First-principles data

the gas-phase ion-pair formation e⁻ + C2F2 → CF⁺ + CF⁻ + e⁻, parent molecule: difluoroacetylene by B2GP-PLYP-D3(BJ)//ωB97X-D3(BJ) (remark: not checked against measurements) => thermochemical threshold energy at 0 K 13.71 eV
amorphous In-Ga-Zn oxide (In:Ga:Zn = 3:1:1), Ga atom (neighbours O at 1.88, 1.96, 1.96 and 2.01 Å; H at 1.66 Å; nearest metal In at 2.95 Å; 1.66 Å from the defect) at an O vacancy holding one H (charge -1; as H on metal; the missing O was bonded to 3 In and 1 Ga; nearest metals Ga at 1.4 Å, In at 2.0 Å, In at 2.5 Å, In at 3.6 Å and Ga at 3.9 Å) by HSE06 ΔSCF on r²SCAN geometries (remark: not checked against measurements; a learned potential made the glass; metals trap two of the electrons, and in HSE06 such forms are almost never as stable as charge +1; without the cell's charged background, about 0.2 eV higher per unit of positive charge) => core-level Ga 2p binding-energy shift (relative to its element's mean in the defect-free film) -0.28 eV
Nb3Se4 (P63/m, #176), structure optimized with r2SCAN by r2SCAN meta-GGA => mean Fermi velocity 2.70 ×10⁵ m/s
SrHg2 (Imma, #74), r2SCAN-relaxed structure, a < b < c by LAK => mean Fermi velocity 6.45 ×10⁵ m/s